How well do first-principles methods describe orthorhombic Cu2GeSe3 (Imm2)?

Transverse speed of sound. Calculations give 2.196 km/s with DFT (PBEsol), 2.27 km/s with DFT (r2SCAN) and 2.047 km/s with PET-OMAD-S (machine-learned potential). Experiment gives 2.41 km/s (298 K, ultrasonic).

Longitudinal speed of sound. Calculations give 4.349 km/s with DFT (PBEsol), 4.181 km/s with PET-OMAD-S (machine-learned potential) and 4.35 km/s with DFT (r2SCAN). Experiment gives 4.02 km/s (298 K, ultrasonic).

Debye temperature. Calculations give 264.8 K with DFT (PBEsol), 271 K with DFT (r2SCAN) and 247.6 K with PET-OMAD-S (machine-learned potential). Measurements give 168 K and 170 K.

Band gap. Calculations give 0.00 eV with EV93, 0.00 eV with vdW-DF2, 0.09 eV with hybrid DFT (HSE06), 0.00 eV with DFT (PBE), 0.00 eV with DFT (r2SCAN), 0.00 eV with DFT (LDA), 0.00 eV with vdW-DF, 0.00 eV with r²SCAN-L, 0.00 eV with HLE17, 0.00 eV with WC, 0.00 eV with BEEF-vdW, 0.00 eV with SCAN, 0.00 eV with DFT (PBEsol) and 0.00 eV with rev-vdW-DF2. In the lab it is 0.78 eV (direct) and 0.8 eV (thermal gap).